[HSE06] Mo₆S₇Br (space group No. 148), far configuration (remark: doubtful: it includes the strain energy of another functional's geometry): energy of the pair relative to the two isolated defects = -0.138 eV
[r²SCAN] Cu₃Sb (space group No. 166) (remark: doubtful): density of states within about 0.4 eV of the Fermi energy = 0.255 states/eV per atom
[GGA-PBEsol] Ca₂Pd₄SnGe₃ (space group No. 115), Si substituting for Ge (SiGe) (4-fold site), 1 in every 12 substituted: density of states within about 0.4 eV of the Fermi energy = 0.487 states/eV per atom
[GGA-PBEsol] Nb₅Tl (space group No. 65): computed band gap = 0.0 eV
[B1WC] GeSe₂ (space group No. 122), Pt substituting for Ge (PtGe), 1 in every 16 substituted: computed max. energy gap near E_F = 1.051 eV, computed energy separation between the highest filled and lowest empty states = 1.051 eV, total magnetization of the cell = 2 μB, largest atomic spin magnetic moment = 0.498 μB; vs lab value: undoped GeSe2 (amorphous): optical gap 2.18 eV (298 K, Tauc gap)
[GGA-PBEsol] Ba₂SiS₄ (space group No. 11), neutral vacancy on the Ba sublattice (VBa) (11-fold site), 28 atoms per supercell (remark: doubtful: the moment doesn't fit the electron count, so bands are partly filled on this k-mesh): total magnetization of the cell = 0.858 μB, largest atomic spin magnetic moment = 0.121 μB
[PET-OMat-S (machine-learned potential)] Sr₂CaPt₄Ga₃ (space group No. 21), Au substituting for Pt (AuPt) (site 3 of 3), 1 in every 12 substituted: substitutional energy = 0.4 eV
[PET-OMat-S (machine-learned potential)] Nb₂V₃Fe (space group No. 194), neutral vacancy on the vanadium sublattice (v_V), 36-atom supercell, elemental reference states: defect formation enthalpy ΔH_f = 2.6 eV